DFT results

Si(111), with one H on each top Si atom, surface Si atom (bonded to 3 Si, and to O of the adsorbate; level with the adsorbate-free surface's top heavy atom) beside reacted hexafluoroacetylacetone (enol) (turned into C5H3F6O2 (with H from the slab, on Si)), coverage 0.87 per nm² / HSE06 ΔSCF on r²SCAN+rVV10 geometries (remark: its lab check passed, but had no case like this; other products may be lower) / core-level Si 2p3/2 binding energy (from the vacuum level of the adsorbate-free surface, calibrated to one measured line) 105.03 eV / core-level Si 2p3/2 binding-energy shift (relative to the substrate's own line) 0.97 eV
pristine RuAl (110) facet, Si atom (in C2H7NSi; bonded to H and N, and to 2 Ru and Al of the surface) of reacted SiH3(NMe2) (split into C2H7NSi (on Al and Ru) and 2 × H (on Ru)), at a coverage of 1.00/nm² / r²SCAN ΔSCF on r²SCAN+rVV10 geometries (remark: its lab check passed, but had no case like this; other products may be lower) / core-level Si 2p3/2 binding energy (from the Fermi level, calibrated to one measured line) 99.24 eV
dehydrated amorphous SiO2 surface exposing strained silicon atoms and bearing 1.4 free OH groups per square nanometer, surface Si atom (bonded to 3 O, and to N of the adsorbate; 1.4 Å below the adsorbate-free surface's top heavy atom) beside reacted SiH2(NEt2)2 (split into C4H12NSi (on O) and C4H10N (on Si)), at a coverage of 0.69/nm² / PBEsol ΔSCF on r²SCAN+rVV10 geometries (remark: its lab check passed, but had no case like this; one small patch, and a learned potential made the glass; the surface is metastable, as it has a lower form; other products may be lower) / core-level Si 2p3/2 binding energy (from the vacuum level of the adsorbate-free surface, calibrated to one measured line) 107.90 eV / core-level Si 2p3/2 binding-energy shift (relative to the substrate's own line) -0.67 eV
clean α-Al2O3(0001), Si atom (in C4H12NSi; bonded to 2 C and N, and to O of the surface) of the adsorbed product of the step SiMe2(NMe2)2 → SiMe2(NMe2)* + NMe2*, at a coverage of 0.73/nm² / HSE06 ΔSCF on r²SCAN+rVV10 geometries (remark: its lab check passed, but had no case like this; the product may have lower forms) / core-level Si 2p3/2 binding energy (from the vacuum level of the adsorbate-free surface, calibrated to one measured line) 106.68 eV
bare NiSi (010) substrate (Pnma axes, b < a, c), surface Si atom (bonded to 4 Ni and Si, and to C of the adsorbate; 0.2 Å above the adsorbate-free surface's top heavy atom) beside reacted AlHMe2 (split into CH4Al (on Ni and Si) and CH3 (on Si)), at a coverage of 0.89/nm² / PBEsol ΔSCF on r²SCAN+rVV10 geometries (remark: its lab check passed, but had no case like this; the thin slab distorts; the surface is metastable, as it has a lower form; other products may be lower) / core-level Si 2p3/2 binding energy (from the Fermi level, calibrated to one measured line) 99.62 eV / core-level Si 2p3/2 binding-energy shift (relative to the substrate's own line) -0.15 eV
bare, unpassivated (001) surface of the C54 polymorph of TiSi2, surface Si atom (bonded to Si and 4 Ti, and to Si of the adsorbate; 0.2 Å above the adsorbate-free surface's top heavy atom) beside intact adsorbed SiH2(NEt2)2, at a coverage of 0.64/nm² / r²SCAN ΔSCF on r²SCAN+rVV10 geometries (remark: its lab check passed, but had no case like this; the thin slab distorts; the surface is metastable, as it has a lower form; partly dissociated, with a bond stretched by over 18%) / core-level Si 2p3/2 binding energy (from the Fermi level, calibrated to one measured line) 99.15 eV / core-level Si 2p3/2 binding-energy shift (relative to the substrate's own line) 0.18 eV / initial-state part of the Si 2p3/2 shift (relative to the substrate's own line) 0.22 eV / final-state (screening) part of the Si 2p3/2 shift (relative to the substrate's own line) -0.04 eV
clean Ru(0001) surface, Si atom (bonded to 2 F, and to 3 Ru of the surface) of intact adsorbed SiF2, at a coverage of 0.99/nm² / RPBE ΔSCF on r²SCAN+rVV10 geometries (remark: its lab check passed, but had no case like this) / core-level Si 2p3/2 binding energy (from the Fermi level, calibrated to one measured line) 100.38 eV
4H-SiC(0001):H (one H on every first-layer Si), surface Si atom (bonded to 3 C, and to F of the adsorbate; 0.1 Å below the adsorbate-free surface's top heavy atom) beside reacted XeF2 (split into Xe (with no bond to the surface), HF (with H from the slab, with no bond to the surface) and F (on Si)), at a coverage of 1.02/nm² / PBEsol ΔSCF on r²SCAN+rVV10 geometries (remark: its lab check passed, but had no case like this; other products may be lower) / core-level Si 2p3/2 binding energy (from the vacuum level of the adsorbate-free surface, calibrated to one measured line) 106.32 eV / core-level Si 2p3/2 binding-energy shift (relative to the substrate's own line) 0.74 eV